First-principles data

Al2B3N5 [Imm2], +1% biaxial strain in the (001) plane by PET-OMAD-S+D3(BJ) (machine-learned potential) => atomic volume 8 Å^3/atom
ScZr2AgCu2Al3 [Amm2] by WC => atomic volume 17 Å^3/atom
Ti3ZrC4 [P-6m2] by r²SCAN => atomic volume 11 Å^3/atom
RbKZnO2 [I4mm] by GGA-PBEsol => atomic volume 21 Å^3/atom